DFT results

When BrI in Cmcm, orthorhombic (-3% (001) biaxial strain) is calculated with rev-vdW-DF2 (remark: doubtful: it relaxed to a cell whose proportions differ from the given one's by over 8%), the mean atomic volume is 34.6 Å³/atom.